Task: estimate the hybrid DFT (HSE06) result for Ni3MgLi2O8 (P4332).
Answer: calculated smallest valence-to-conduction band separation at the same k-point 3.14 eV

Q: What does DFT (r2SCAN) give for CuP (Pbca)?
A: The shear modulus μ is 55 GPa and the Young modulus is 141 GPa.